{"compound": "penetration of atomic oxygen into the silicon-terminated (10-12) surface of NbSi2", "system": "9.8 at./nm² of adsorbed O (10 per simulation cell), weakest-bound atom migrating from the shallower (≤ 2.15 Å) to the deeper (2.15–4.3 Å) subsurface region, most stable site in each, others as surface spectators", "method": "rev-vdW-DF2", "remark": "not checked against measurements; the layer reconstructs the surface, and other reconstructions may be lower; metastable, as a structure with another adatom moved lies lower; not the effective barrier, as the route passes a lower minimum that would trap the atom", "ETS − EIS without zero-point energy [eV]": 3.19}
{"compound": "4H-carborundum", "system": "Cl–N complex (ClC–NC), 4H, charge state +1, S = 1/2, hh configuration on the C sublattice, approx. C1 symmetry", "method": "r2SCAN on HSE06 geometries", "total spin population on the C atoms [electrons]": 0.27, "total spin population on the Cl atoms [electrons]": 0.02, "total spin population on the N atoms [electrons]": 0.00, "total spin population on the Si atoms [electrons]": 0.70}
{"compound": "aluminium arsenide (AlAs)", "space_group": "F-43m, cubic", "system": "full screw dislocation, Burgers vector 1/2⟨110⟩, line along ⟨110⟩, core structure: glide set, reconstructed with a double period, dipole array with cores 20 Å apart", "method": "dielectric-dependent r2SCAN hybrid on r2SCAN geometries", "remark": "the same calculation in HSE06 missed its lab check", "highest occupied level relative to the bulk VBM (bulk band gap 2.35 eV) [eV]": 0.24, "energy of the lowest empty state with respect to the top of the bulk valence band, at a bulk energy gap of 2.35 eV [eV]": 1.99}
{"compound": "m-HfO2(010) clad between Pt(111) electrode layers", "system": "Hf atom (bonded to 4 O at 1.97 to 2.08 Å, 1 Pt at 2.67 Å and 1 N at 2.74 Å; bonded to the added N; 2.5 Å into the monoclinic HfO2(010) from the electrode's outer plane) at interstitial N (1.2 Å outside the electrode's outer plane) in a stack", "method": "r2SCAN ΔSCF", "remark": "atoms' shifts narrowly missed their lab check; one small model of the interface; the frozen core made Hf's shifts 21% too large in test molecules", "change in the same atom's Hf 4f binding energy on introducing the defect [eV]": 0.31}
{"compound": "cobalt disilicide (CoSi2)", "space_group": "Fm-3m, cubic", "system": "fluorite structure, (111)[11-2] shear, other stress components relaxed", "method": "PBEsol", "true shear stress τ at γ = 1.4% [GPa]": 0.87, "true shear stress τ at γ = 3.5% [GPa]": 2.26, "true shear stress τ at γ = 7% [GPa]": 4.85, "true shear stress τ at γ = 10.5% [GPa]": 7.76, "true shear stress τ at γ = 14% [GPa]": 10.8, "true shear stress τ at γ = 17.5% [GPa]": 14.1}
{"compound": "the reaction (CH3)2NNH2* → N(CH3)2* + NH2* on Ru(0001) precovered with 2.0 CH2CHCHCH2 per nm²", "system": "1.02 nm² cell", "method": "harmonic transition-state theory on rev-vdW-DF2", "remark": "this method missed its lab check on clean surfaces' barriers; may be too fast, as any rise to the separated fragments isn't counted", "log10 of the rate constant of the forward reaction in s⁻¹ at 200 °C": 10.8, "log10 of the rate constant of the forward reaction in s⁻¹ at 300 °C": 11.2, "log10 of the rate constant of the forward reaction in s⁻¹ at 400 °C": 11.5}
{"compound": "AlN", "space_group": "P63mc", "system": "S on N's site at the threading screw (c-type) dislocation, Burgers vector [0001], line along [0001], lowest core structure found, one defect per 10.0 Å of line", "method": "HSE06 on r2SCAN geometries", "remark": "the same calculation in r2SCAN missed its lab check in Si", "Eb to the dislocation (q = +1, Eb > 0 attractive) [eV]": 3.11}
{"compound": "hydroxylated m-ZrO2(-111) with 4.5 bridging OH/nm²", "system": "band of the symmetric Mo-O stretch of O bonded to Mo and Zr (one mode per cell) at the reacting site after the step O-H* + MoO2Cl2 → O-MoO2Cl* + HCl, A_cell = 1.3 nm²", "method": "rev-vdW-DF2", "remark": "such values missed their lab check in r2SCAN+rVV10; the product may have lower forms", "harm. freq. [cm⁻¹]": 850}
{"compound": "cubic boron nitride", "system": "C–S complex (CN–SN), ground-state configuration in each charge state", "method": "HSE06", "remark": "not checked against measurements", "defect relaxation volume for q = 0 [Å^3]": 10.8, "lower bound over defect orientations of the formation energy change per unit tensile biaxial strain in the (001) plane, defect charge 0 [meV/%]": -426, "(dE_f/dε_∥)_max over orientations, (001) biaxial strain, tension positive, q = 0 [meV/%]": -423, "minimum ∂E_form/∂ε over orientations, uniaxial tension along [110] with lateral relaxation, charge state 0 [meV/%]": -219, "strain derivative of the defect formation energy for uniaxial stress along [110] (tensile strain positive), charge state 0, maximum over defect orientations [meV/%]": -208}
{"compound": "reaction Zr(CH3O)(MeCp)2(CH3)* → Zr(MeCp)2(CH3)* + CH3O* on Si-terminated ZrSi2(021) (axes c < a < b)", "method": "rev-vdW-DF2", "remark": "this method puts whole depositions too far uphill", "ΔrE for separately adsorbed species [eV]": -0.59}
{"compound": "amorphous In-Ga mixed oxide with a molar In-to-Ga ratio of 2:1", "system": "O atom (bonded to 2 In and 1 Ga; to 2 In and 2 Ga without the defect; 2.49 Å from the defect) at interstitial H (charge -1; as H on metal; nearest metals Ga at 1.6 Å, In at 2.3 Å, In at 2.9 Å, In at 3.5 Å and In at 3.6 Å)", "method": "LAK on r2SCAN geometries", "remark": "such values missed their lab check; a learned potential made the glass; usually not the lowest form at this charge; includes a lasting rearrangement of the glass", "¹⁷O NMR quadrupolar coupling parameter C_Q [MHz]": 4.35}
{"compound": "an interstitial O2 molecule in amorphous In-Ga-Zn oxide (In:Ga:Zn = 1:1:2)", "system": "at a site beside a void where it rests at charge 0 as a triplet O2 molecule, with O bonded to no metal, and O bonded to no metal, Fermi level at the conduction band minimum, against O2 gas", "method": "HISS", "remark": "a learned potential made the glass; not checked against measurements, and a related check on crystals missed; without dispersion; one site in one model", "energy required to form the defect in charge state 0 [eV]": 1.04}
{"compound": "reaction AlH3(N(CH3)3)* → AlH2(N(CH3)3)* + H* on Rh(111) precovered with 1.9 acac per nm²", "system": "1.57 nm² cell, acac: acetylacetonate", "method": "rev-vdW-DF2", "remark": "this method missed its lab check on clean surfaces' barriers; the clean surface's cell may differ in width; the top lies below the separated reactants or products", "change in transition-state energy from the clean surface, with both energies relative to the gas [eV]": 0.28}
{"compound": "amorphous In-Zn mixed oxide with a molar In-to-Zn ratio of 5:1", "system": "O atom (bonded to 1 In and 3 Zn; 3.93 Å from the defect) at an O vacancy (charge +2; the missing O was bonded to 4 In; nearest metals In at 2.0 Å, In at 2.5 Å, In at 2.9 Å, In at 3.0 Å and Zn at 3.2 Å)", "method": "LAK on r2SCAN geometries", "remark": "such values missed their lab check; a learned potential made the glass; includes a lasting rearrangement of the glass", "¹⁷O NMR quadrupolar coupling parameter C_Q [MHz]": 2.15}
{"compound": "gallium(III) arsenide (GaAs)", "space_group": "F-43m, cubic", "system": "(111)-oriented surface, slab thickness 19.6 Å, surface cell 1×1, ions relaxed, plane spacing d = 2.46 Å at the cut, as-cut terminations Ga and As, Ga side, As atom at depth 0.76 Å (outermost atom at 0)", "method": "r²SCAN", "remark": "may depend on the slab's thickness", "atomic displacement along the outward surface normal from the bulk-truncated position [Å]": 0.06, "lateral atomic relaxation from the bulk-truncated position [Å]": 0.00, "q_Bader [e]": -0.72, "d_min(As-Ga) [Å]": 2.436, "atomic magnetic moment [μ_B]": 0.06}
{"compound": "sapphire (aluminium oxide)", "system": "Ge–N complex (GeAl–NO), charge -1, spin 1/2, about C1 symmetry, nucleus: Ge with 1 N at 1.79 Å and 4 O at 1.98 to 2.21 Å, part of the defect and with the most spin", "method": "r2SCAN on HSE06 geometries", "remark": "this charge is never the stable one", "e²qQ/h of ⁷³Ge [MHz]": 108, "site spin magnetisation (Voronoi-cell integration) [electrons]": 0.425}
{"compound": "clean Mo(110)", "system": "band of the Mo-C stretch of C bonded to three Mo, O and W (the lower in wavenumber of 2 such; one mode per cell) at the reacting site after the step W(CO)6 → W(CO)5* + CO*, A_cell = 1.1 nm²", "method": "rev-vdW-DF2", "remark": "not checked against measurements; the product may have lower forms", "per-cell infrared absorption intensity for light polarized normal to the surface [km/mol]": 0.1}
{"compound": "paratellurite (tellurium(IV) oxide)", "system": "Pd in an interstitial position (Pd_i)", "method": "r²SCAN", "remark": "the spin is unsure; a lower state may be missing", "no. of unpaired electrons for defect charge +4": 0.0, "no. of unpaired electrons for defect charge +3": 1, "no. of unpaired electrons for defect charge +2": 0.0, "no. of unpaired electrons for defect charge +1": 1, "no. of unpaired electrons for defect charge 0": 0.0, "Pd local moment for q = +3 (PAW sphere) [μ_B]": 0.48}
{"compound": "silanol-terminated SiO2 (α-cristobalite, (101) face) with 4.9 single ≡Si–OH sites per nm²", "system": "O atom (in Cl2HO3Si; bonded to 2 O) of the adsorbed product of the step O-SiHCl2* + O3 → O-SiCl2(OOOH)* (earlier: SiHCl3 binds at O-H and loses Cl as HCl), coverage 0.61 × 10¹⁴ cm⁻²", "method": "r2SCAN on r2SCAN+rVV10 geometries", "remark": "the product may have lower forms; less sure, as electrons probably drifted into a level that the hole pulls down", "net Bader charge of the core-ionized oxygen atom, core-hole charge included [e]": 0.05, "Bader electrons gained by the adsorbate upon core-hole creation (overestimates the charge transfer)": 0.10}
{"compound": "gas-phase dissociative electron attachment e⁻ + Ti(SiH3)(NMe2)3 → Ti(NMe2)3⁻ + SiH3", "method": "ωB97M-V//ωB97X-D3(BJ)", "remark": "not checked against measurements; a ground state's spin is unsure", "thermochemical threshold Eth(0 K) [eV]": 2.36}
{"compound": "amorphous Ga-Zn mixed oxide with a molar Ga-to-Zn ratio of 1:5", "system": "Zn atom (bonded to 3 O at 1.80 to 2.03 Å), non-defective cell, melt-quench realization 3", "method": "r2SCAN with semicore states", "remark": "such values missed their lab check; a learned potential made the glass; the sign means little, as η is near 1", "zinc-67 quadrupolar coupling C_Q [MHz]": 48.7}
{"compound": "O_i near the SiO2/Si-strained Si0.5Ge0.5(001) interface", "system": "0.4 Å into the Si0.5Ge0.5 from interface 1, bonded to 1 Ge + 1 Si at charge 0", "method": "HISS", "remark": "one site in one model; shallow levels aren't counted; includes a wider rearrangement of the stack", "stable charge from the valence band maximum to the conduction band minimum of Si0.5Ge0.5 [e]": 0.00}
{"compound": "bare (0001) face of beta-Si3N4", "system": "C atom (in C6H18N3Si; bonded to 3 H and N; C-N 1.49 Å) of reacted SiH(NMe2)3 (split into C6H18N3Si (on N and Si) and H (on N)), coverage 0.67 × 10¹⁴ cm⁻²", "method": "HSE06 ΔSCF on r2SCAN+rVV10 geometries", "remark": "not checked against measurements; the surface is metastable, as it has a lower form; other products may be lower", "C 1s BE shift relative to C coordinated to 3 H and one N in tris(dimethylamino)silane (TDMAS) vapor [eV]": -0.61}
{"compound": "Zn7MgSe8", "space_group": "F-43m, cubic", "system": "Ru in an interstitial position (Ru_i), ordered alloy", "method": "DD-RSH-CAM", "remark": "a lower state may be missing; this method missed its lab check", "maximum stable charge state, q_max [e]": 2, "lower end of the stable charge-state range [e]": 0.00}
{"compound": "*AlH(CH3)2Cl + *NiCl → *AlH(CH3)Cl + *Ni(CH3)Cl on Al-terminated Ni2Al3(10-11)", "method": "RPBE//rev-vdW-DF2", "transition-state energy relative to the separately adsorbed reactants [eV]": 1.07}
{"compound": "aqueous-phase water attack that cleaves the Si-C bond of a low-k carbon-doped oxide model (the SiF3-CH3 cluster)", "system": "in water alone, 1 additional explicit solvent water, associative mechanism", "method": "ωB97M-V/SMD//B3LYP-D4", "remark": "this method missed its lab check", "continuum solvation component of the Gibbs free energy barrier at 25 °C [kJ mol⁻¹]": -38.3, "vibrational zero-point term in the activation Gibbs energy at T = 25 °C [kJ mol⁻¹]": 2.3}
{"compound": "molybdenum hemicarbide (Mo2C)", "space_group": "Pbcn, orthorhombic", "system": "Fe in solid solution, chemical potentials bounded by the elemental phases or spontaneous vacancy formation, competing compounds not considered", "method": "RPBE on r2SCAN geometries", "remark": "not checked against measurements", "activation energy for interstitial diffusion at equilibrium under Mo-rich conditions, referenced to the most stable site [eV]": 3.66, "activation energy for interstitial diffusion at equilibrium under C-rich conditions, referenced to the most stable site [eV]": 3.93}
{"compound": "0°-aligned MoS2 bilayer undergoing interlayer slip from AbA-BcB to AbA-CaC stacking", "system": "compressive normal stress of 0.5 GPa across the layers, letters run bottom to top, capital letters denote anions", "method": "optB86b-vdW", "remark": "not checked against measurements; this method probably binds layers somewhat too strongly", "sliding activation barrier Ea [meV per unit cell]": 18.50, "interlayer sliding barrier per unit area [meV/Å^2]": 2.138}
{"compound": "gaseous Ir(EtCp)(cod)", "system": "name: (1,5-cyclooctadiene)(ethylcyclopentadienyl)iridium", "method": "G0W0@ωB97X-D3(BJ)//ωB97X-D3(BJ)", "remark": "not checked against measurements", "IE of occupied level 25, numbered from the top with degenerate levels merged [eV]": 20.9, "IE of occupied level 26, numbered from the top with degenerate levels merged [eV]": 21.6, "IE of occupied level 27, numbered from the top with degenerate levels merged [eV]": 22.4, "IE of occupied level 28, numbered from the top with degenerate levels merged [eV]": 23.7, "IE of occupied level 29, numbered from the top with degenerate levels merged [eV]": 24.7, "IE of occupied level 30, numbered from the top with degenerate levels merged [eV]": 25.4}
{"compound": "amorphous 1:3:6 indium-gallium-zinc oxide", "system": "Zn atom (bonded to 3 O; to 4 O without the defect; 1.92 Å from the defect) at an O vacancy (charge 0; the missing O was bonded to 1 Ga and 3 Zn; nearest metals Zn at 1.7 Å, Zn at 1.7 Å, Zn at 1.9 Å, Ga at 2.1 Å and Ga at 3.3 Å)", "method": "HSE06 on r2SCAN geometries", "remark": "such values missed their lab check; a learned potential made the glass", "zinc-67 quadrupolar coupling C_Q [MHz]": 17.3}
{"compound": "amorphous 1:2:1 indium-gallium-zinc oxide", "system": "O atom (bonded to 1 In, 1 Ga and 1 Zn; 3.30 Å from the defect) at an O vacancy (charge +2; the missing O was bonded to 1 In, 1 Ga and 1 Zn; nearest metals Zn at 2.5 Å, In at 2.8 Å, Ga at 2.9 Å, Ga at 3.2 Å and Zn at 3.3 Å)", "method": "r²SCAN", "remark": "such values missed their lab check; a learned potential made the glass", "¹⁷O NMR quadrupolar coupling parameter C_Q [MHz]": 4.90, "EFG asymmetry parameter η": 0.41}
{"compound": "amorphous 2:3:1 indium-gallium-zinc oxide", "system": "In atom (bonded to 6 O; 3.65 Å from the defect) at interstitial H (charge -1; as a hydroxyl; nearest metals Ga at 2.3 Å, Ga at 2.3 Å, Ga at 2.7 Å, In at 2.8 Å and In at 2.9 Å)", "method": "r²SCAN", "remark": "not checked against measurements; a learned potential made the glass; metals trap two of the electrons, and in HSE06 such forms are almost never as stable as charge +1; without the cell's charged background, about 0.2 eV higher per unit of positive charge; with the core hole its sign may differ", "initial-state In 1s binding energy relative to the average for indium in the defect-free film [eV]": -0.03, "In 1s binding energy shift in the initial-state approximation, relative to the same atom without the defect [eV]": -0.02}